Computed values

With r²SCAN+rVV10, we obtain for C16H11CdIN2O [P-1] a shear modulus G of 5.1 GPa, a tensile modulus of 13.1 GPa, a Poisson's ratio σ of 0.28, a ρ_calc of 2.20 g/cm3, a B of 8.8 GPa and a universal elastic anisotropy index of 2.7.
Calculations on In2(HPO3)3 (indium phosphite) [P6_3/m] with r2SCAN yield a shear modulus G of 13.9 GPa, a tensile modulus of 33.9 GPa, a Poisson's ratio σ of 0.22, a ρ_calc of 3.37 g/cm3, a B of 17.2 GPa and a universal elastic anisotropy index of 2.3.
Calculations on Sn3CaBa3 [Cmcm] with r2SCAN yield a shear modulus G of 19.0 GPa, a tensile modulus of 46.8 GPa, a Poisson's ratio σ of 0.23, a ρ_calc of 4.86 g/cm3, a B of 28.8 GPa and a universal elastic anisotropy index of 0.24.
With r²SCAN+rVV10, we obtain for ordered CdTe0.8S0.2 [R3m] a shear modulus G of 13.8 GPa, a tensile modulus of 37.5 GPa, a Poisson's ratio σ of 0.36, a ρ_calc of 5.63 g/cm3, a B of 45.0 GPa and a universal elastic anisotropy index of 1.1.
With r2SCAN, we obtain for PtCo2Mo [I-4m2] a shear modulus G of 110 GPa, a tensile modulus of 284 GPa, a Poisson's ratio σ of 0.30, a ρ_calc of 13 g/cm3, a B of 232 GPa and a universal elastic anisotropy index of 1.5.
With r2SCAN, we obtain for Nb14WPd [Cmmm] a shear modulus G of 47.5 GPa, a tensile modulus of 131 GPa, a Poisson's ratio σ of 0.38, a ρ_calc of 9.37 g/cm3, a B of 185 GPa and a universal elastic anisotropy index of 0.59.
With r2SCAN, we obtain for Ga4Au3MgLa2 [P-4m2] a shear modulus G of 37.2 GPa, a tensile modulus of 98.2 GPa, a Poisson's ratio σ of 0.32, a ρ_calc of 9.22 g/cm3, a B of 90.2 GPa and a universal elastic anisotropy index of 0.62.
Calculations on Ga2ZnMn3 [P4/mmm] with r2SCAN yield a shear modulus G of 55.8 GPa, a tensile modulus of 139 GPa, a Poisson's ratio σ of 0.24, a ρ_calc of 7.26 g/cm3, a B of 90.0 GPa and a universal elastic anisotropy index of 1.5.
With r2SCAN, we obtain for Hf2PSe [R3m] a shear modulus G of 62.0 GPa, a tensile modulus of 160 GPa, a Poisson's ratio σ of 0.29, a ρ_calc of 10.3 g/cm3, a B of 129 GPa and a universal elastic anisotropy index of 0.60.
With r2SCAN, we obtain for Ti4AgAu [P4/mmm] a shear modulus G of 54.3 GPa, a tensile modulus of 143 GPa, a Poisson's ratio σ of 0.32, a ρ_calc of 8.06 g/cm3, a B of 133 GPa and a universal elastic anisotropy index of 2.3.
With r2SCAN, we obtain for NiBiSe [P2_13] a shear modulus G of 46.1 GPa, a tensile modulus of 118 GPa, a Poisson's ratio σ of 0.28, a ρ_calc of 9.57 g/cm3, a B of 90.1 GPa and a universal elastic anisotropy index of 0.06.
As measured, CaSb10O10S6 (C2/c) has a density of 4.99 g/cm³ (sarabauite, calculated from X-ray cell). With r2SCAN, we obtain for CaSb10O10S6 [C2/c] a shear modulus G of 14.3 GPa, a tensile modulus of 36.6 GPa, a Poisson's ratio σ of 0.28, a ρ_calc of 4.81 g/cm3, a B of 27.2 GPa and a universal elastic anisotropy index of 0.81.
Calculations on CuHfSi2 [P4/nmm] with r2SCAN yield a shear modulus G of 93.9 GPa, a tensile modulus of 231 GPa, a Poisson's ratio σ of 0.23, a ρ_calc of 8.22 g/cm3, a B of 142 GPa and a universal elastic anisotropy index of 0.51.
Calculations on C26H22Ag2F14O4S2 [P-1] with r²SCAN+rVV10 yield a shear modulus G of 5.4 GPa, a tensile modulus of 14.3 GPa, a Poisson's ratio σ of 0.32, a ρ_calc of 2.12 g/cm3, a B of 12.7 GPa and a universal elastic anisotropy index of 3.2.
With r²SCAN+U, we obtain for SnMnSb2O8 [Cmmm] a shear modulus G of 88.1 GPa, a tensile modulus of 228 GPa, a Poisson's ratio σ of 0.29, a ρ_calc of 6.34 g/cm3, a B of 178 GPa and a universal elastic anisotropy index of 1.7.
With r²SCAN+rVV10, we obtain for Ba3ZrS5 [I4/mcm] a shear modulus G of 24.2 GPa, a tensile modulus of 60.8 GPa, a Poisson's ratio σ of 0.26, a ρ_calc of 4.29 g/cm3, a B of 40.9 GPa and a universal elastic anisotropy index of 0.23.